Simulation summary

r²SCAN+rVV10 run on Li-Al co-doped wurtzite ZnO with 8.33% Li and 8.33% Al on the cation sites, stress-free, single Zn40Li4Al4O48 special quasirandom structure, lowest-barrier path found without constraints for polarization reversal in 48 formula units finished: transition-state cell volume normalized per cation site = 23.28 Å3, transition-state c/a ratio = 1.600, calculated bandgap (at the transition state) = 1.39 eV
r²SCAN+rVV10 run on antipolar orthorhombic (Pbca) Hf0.5Zr0.5O2 with Zn on 3.12% of the cation sites and W on 3.12% of the cation sites, stress-free, one quasi-random Hf15Zr15ZnWO64 cell finished: volume/cation = 33.10 Å3
r²SCAN+rVV10 run on indium-doped ZrO2 in the polar Pca2_1 phase, In on 6.25% of cation sites with compensating V_O on 1.56% of O sites, on a (111) polar-phase template at -2% epitaxial strain, in its own energetically favored orientation, one Zr30In2O63 quasirandom configuration finished: volume/cation = 33.35 Å3, mean in-plane stress (tensile positive) = -7.4 GPa
r²SCAN+rVV10 run on zb-BeO:Mg with Mg on 8.33% of cation sites, unstressed, disorder represented by a single Be44Mg4O48 quasirandom cell finished: volume/cation = 14.34 Å3
r²SCAN+rVV10 run on HfO2 in the polar orthorhombic Pca2_1 structure with Al replacing 3.12% and Y replacing 3.12% of the cations, charge-balanced by vacancies on 1.56% of the O sites, stress-free cell, one SQS of composition Hf30AlYO63, uniform +P to -P reversal, polar ↔ spacer layers (remark: another path to the same state is lower) finished: transition-state cell volume normalized per cation site = 35.26 Å3, calculated bandgap (at the transition state) = 4.30 eV
r²SCAN+rVV10 run on Nd-doped layered hexagonal AlN (4.17% of cation sites, layers held flat), unstressed, disorder represented by a single Al46Nd2N48 quasirandom cell finished: volume/cation = 20.22 Å3, lattice parameter ratio c/a = 1.272
r²SCAN+rVV10 run on Mg-Sn co-doped wurtzite AlN with 16.7% Mg and 16.7% Sn on the cation sites, stress-free, single Al32Mg8Sn8N48 special quasirandom structure, lowest-barrier path found without constraints for polarization reversal in 48 formula units finished: transition-state cell volume normalized per cation site = 23.18 Å3, transition-state c/a ratio = 1.604, calculated bandgap (at the transition state) = 1.86 eV
r²SCAN+rVV10 run on nonpolar orthorhombic Pbcn polymorph of HfO2 at cation fractions of 9.38% Ga and 9.38% V, unstressed, disorder represented by a single Hf26Ga3V3O64 quasirandom cell finished: volume/cation = 35.04 Å3